First-principles data

Formula, Symmetry, System, Theory, Result
hexagonal Gd₆CoTe₂, "P6̄2m, #189", -, r2SCAN+rVV10, electronic density of states N(E_F) with SO coupling 0.82 per eV per atom
C7H11NO8Sr, P-1, -, r2SCAN with spin–orbit coupling, spin-orbit-induced spin splitting in the valence band 0.00 meV; α (VB spin splitting) 0.00 eV Å; CB spin splitting 0.00 meV; k-linear conduction-band spin-splitting coefficient 0.00 eV Å
monoclinic C₁₄H₉CuNO₅, "P2₁, #4", -, r2SCAN+rVV10, ratio of bulk to shear moduli (K/G) 2.93; v_l 3.92 km/s; shear wave velocity 1.90 km/s; average acoustic velocity 2.14 km/s; Debye temperature T_D 301 K; theoretical minimum κ_L 0.96 W/m·K
orthorhombic ScIrSb, "Pnma, #62", Sb-121 Moessbauer spectrometry, DFT (r2SCAN), "δ_IS (Sb, rel. to InSb) 2.66 mm/s; quadrupolar coupling constant at the Sb nucleus -3.46 mm/s; V_zz(Sb) 7.88 ×10²¹ V/m²; asymmetry parameter η of the Sb EFG tensor 0.30"
tetragonal CaPdF₄, "I4̄m2, #119", -, DFT (r2SCAN), formation enthalpy -2.7 eV per atom
rhombohedral Sr₂IrSi, "R3m, #160", -, r2SCAN+rVV10, imaginary dielectric function ε_2 (interband only) at 0.5 eV 39; imaginary dielectric function ε_2 (interband only) at 0.75 eV 16; imaginary dielectric function ε_2 (interband only) at 1 eV 8.2; imaginary dielectric function ε_2 (interband only) at 1.25 eV 6.0; imaginary dielectric function ε_2 (interband only) at 1.5 eV 8.3; imaginary dielectric function ε_2 (interband only) at 2 eV 9.2
Y2Cu5Al5, Pmmm, -, DFT (r2SCAN), mean Y Bader volume 15.8 Å³; mean Cu Bader volume 19.1 Å³; mean Al Bader volume 13.1 Å³
Tl2Zr(BO3)2, R-3m, -, r2SCAN+rVV10, ΔE_hull 0.0 meV per atom; cohesive energy (E_coh) 6.15 eV per atom; calculated density 6.68 g/cm3; energy of formation including the spin-orbit interaction -2.447 eV per atom